DFT results

formula  symmetry  system  method  result
wurtzite GaN  P63mc  complex of a germanium-for-gallium substitution and an arsenic-for-nitrogen substitution  DFT (r2SCAN)  ΔE relative to the closest pair (lowest found, q = +1, d = 3.23 Å) 0.31 eV; ΔE relative to the closest pair (lowest found, q = +1, d = 3.73 Å) 0.20 eV; ΔE relative to the closest pair (lowest found, q = +1, d = 3.74 Å) 0.17 eV; ΔE relative to the closest pair (lowest found, q = +1, d = 4.54 Å) 0.13 eV
monoclinic HfO2  -  complex of a tungsten-for-hafnium substitution and a tin-for-hafnium substitution  DFT (r2SCAN)  ΔE relative to the closest pair (lowest found, q = +2, d = 4.54 Å) 0.20 eV
monoclinic ZrO2  -  complex of a fluorine-for-oxygen substitution and a calcium-for-zirconium substitution  DFT (r2SCAN)  ΔE relative to the closest pair (lowest found, q = -1, d = 3.61 Å) 0.50 eV; ΔE relative to the closest pair (lowest found, q = -1, d = 3.75 Å) 0.56 eV; ΔE relative to the closest pair (lowest found, q = -1, d = 3.96 Å) 0.52 eV; ΔE relative to the closest pair (lowest found, q = -1, d = 4.31 Å) 0.55 eV; ΔE relative to the closest pair (lowest found, q = -1, d = 4.57 Å) 0.54 eV; ΔE relative to the closest pair (lowest found, q = -1, d = 4.81 Å) 0.51 eV